Pd-doped Σ27(115)[1-10] STGB in fcc Cu, most stable site, solute coverage of 1 atom per 1.00 nm² by r2SCAN -> shortest Pd-Cu distance from the solute 2.57 Å, net Bader charge of the Pd solute -0.36 e, volume of the Voronoi polyhedron around the Pd solute 13.1 Å3